First-principles data

MeNH2 adsorbed on bare anatase TiO2(101), coverage 0.86 × 10¹⁴ cm⁻², molecular state / RPBE-D3//r²SCAN+rVV10 / adsorption energy (negative if bound) -1.30 eV
N2H4* on O-precovered Ru(0001), 11.8 O nm⁻², cell cross-section 1.02 nm^2 / optB88-vdW//rev-vdW-DF2 (remark: the same calculation in rev-vdW-DF2 missed its lab check on clean surfaces) / adsorption energy (negative if bound) -1.48 eV / change in adsorption energy from the clean surface (positive if weaker) 0.20 eV
acetone adsorbed on amorphous SiO2 with 4.1 F per nm², coverage 0.69 per nm², intact / ωB97M-V//r²SCAN+rVV10 (remark: not checked against measurements; one small patch, and a learned potential made the glass; the surface is metastable, as it has a lower form; at best metastable, as a reacted form is lower in r2SCAN+rVV10) / adsorption energy (negative if bound) -0.72 eV
H2O/Si0.5Ge0.5(100)-p(2×2), bare surface, buckled dimers, coverage 0.82 × 10¹⁴ cm⁻², molecular state / RPA@PBEsol//r²SCAN+rVV10 (remark: this method missed its lab check; one random arrangement of the alloy) / adsorption energy (negative if bound) -0.70 eV
WF6 adsorbed on amorphous Al2O3 with 7.2 F per nm², coverage 0.90 per nm², intact / rev-vdW-DF2//r²SCAN+rVV10 (remark: not checked against measurements; one small patch, and a learned potential made the glass; the surface is metastable, as it has a lower form; a bond of the surface opens) / adsorption energy (negative if bound) -1.59 eV
H2S adsorbed on Br-terminated Si(100)-(2×1) with one Br per dimer atom, coverage 0.85 × 10¹⁴ cm⁻², molecular state / CCSD(T)-corrected RPA+rSE//r²SCAN+rVV10 (remark: not checked against measurements) / adsorption energy (negative if bound) -0.20 eV
IrF6 on Ir(111) / optB88-vdW//rev-vdW-DF2 (remark: the same calculation in rev-vdW-DF2 missed its lab check) / adsorption energy (negative if bound) -2.52 eV / formation energy (against Ir(s), HF(g) and H2(g)) 3.07 eV
atomic Cl adsorbed on Mo/Si-terminated tetragonal MoSi2(110) / RPBE//rev-vdW-DF2 (remark: the same calculation in rev-vdW-DF2 missed its lab check) / adsorption energy (negative if bound) -3.26 eV / formation energy (against HCl(g) and H2(g)) -1.06 eV